DFT results

formula  space group  method  result
RbAgMnBr6  P312, no. 149  r²SCAN+U+rVV10  Br 4p electron count per atom (filled states) 5.5; DOS-weighted average of E − E_VBM over occupied Br 4p states -1.86 eV
HgGe2S2  R-3m, no. 166  r²SCAN+rVV10  Hg 5d electron count per atom (filled states) 10; DOS-weighted average of E − E_VBM over occupied Hg 5d states -6.05 eV; Ge 4s electron count per atom (filled states) 1.6; DOS-weighted average of E − E_VBM over occupied Ge 4s states -8.68 eV; Ge 4p electron count per atom (filled states) 2.2; S 3p electron count per atom (filled states) 4.4